Calculated properties

When ThZrTiO6 in Cm (uniaxially strained by +0.8% along [100]) is calculated with r2SCAN+rVV10 (remark: doubtful), the mean electron mass is 3.79 electron masses.

When NaAg3HfTe4 in P-43m (+2.4% uniaxial strain along [001]) is calculated with GLLB-SC, the mean electron mass is 0.35 electron masses.

We ran MS1 on Gd2CN2O2 in P-3m1 (under biaxial strain of -0.75% in the (0001) plane) (remark: doubtful) and found that its mean electron mass is 4.97 electron masses.

We ran r2SCAN+D3(BJ) on HfZrS3Se in Cm (remark: doubtful) and found that its mean electron mass is 0.64 electron masses.